DFT results

Calculations on one CO molecule in low-density amorphous form of SiO₂ (single-cell bottleneck in a ring containing 8 silicon and 8 oxygen atoms, center-to-nearest-atom distance 2.4 Å in the pristine glass, closest approach 2.61 Å between C and O) with transition-state theory on r2SCAN+rVV10 (remark: not checked against measurements; the glass is a bond-switching model; uncertain by an order of magnitude or more; a real film may be far more permeable) yield a log10 of the permeability in mol/(m s Pa) (that cell's, dilute gas, 25 °C) of -23.1, a log10 of the permeability in mol/(m s Pa) (that cell's, dilute gas, 200 °C) of -20.2, a log10 of the permeability in mol/(m s Pa) (that cell's, dilute gas, 400 °C) of -18.7 and a log10 of the permeability in mol/(m s Pa) (that cell's, dilute gas, 900 °C) of -17.0. With scalar-relativistic r2SCAN, we obtain for the Si + Os system (two neutral atoms in free space) (lowest-energy state found, zero impact parameter, as a function of c.m. collision energy) (remark: not checked against measurements; lacks spin-orbit coupling, which matters here) a distance of closest approach (at 1 eV) of 1.648 Å, a distance of closest approach (at 3 eV) of 1.594 Å, a distance of closest approach (at 10 eV) of 1.467 Å, a distance of closest approach (at 30 eV) of 1.280 Å and a distance of closest approach (at 100 eV) of 1.029 Å. With HSE06 on r2SCAN geometries, we obtain for an O atom (bonded to 3 In and 1 Ga; 3.52 Å from the defect) at interstitial H (charge -1; as H on metal; nearest metals In at 1.8 Å, In at 2.1 Å, In at 2.8 Å, In at 2.8 Å and In at 2.8 Å) in amorphous In-Ga-Zn oxide (In:Ga:Zn = 10:1:1) (remark: such values missed their lab check; a learned potential made the glass; usually not the lowest form at this charge) a quadrupole coupling C_Q of ¹⁷O of -2.98 MHz. With ωB97X-D3(BJ), we obtain for NbF₅ + SiH₂I₂ → NbF₄I + SiH₂FI (gas-phase ligand exchange) a Nb-F distance (reacting bond in the first reactant) of 1.87 Å, a Nb-F Mayer bond order (reacting bond in the first reactant) of 0.93, a Hirshfeld charge on the Nb in the first reactant of 1.16 e, a Si-I distance (reacting bond in the second reactant) of 2.41 Å, a Si-I Mayer bond order (reacting bond in the second reactant) of 1.18 and a Hirshfeld charge on the Si in the second reactant of 0.24 e.